Calculated properties

[LDA] Ni2In in P-3m1: density of states within about 0.2 eV of the Fermi level = 0.674 states/eV per atom
[PBEsol] Ir3Co4 in Imm2 (remark: not the ground state): density of states within about 0.2 eV of the Fermi level = 1.335 states/eV per atom, spin polarisation near the Fermi level = -12.01 %, largest spin moment on one atom = 1.573 μB
[HSE06] Nb3MoAs6 in Cm, under 12 GPa: density of states within about 0.2 eV of the Fermi level = 0.238 states/eV per atom
[r²SCAN] Mo2GaC MAX phase in P6_3/mmc, -2.4% [0001] uniaxial strain: density of states within about 0.2 eV of the Fermi level = 0.529 states/eV per atom, energy relative to the unstrained cell = 3.061 meV/atom, uniaxial stress, positive in tension = -3.361 GPa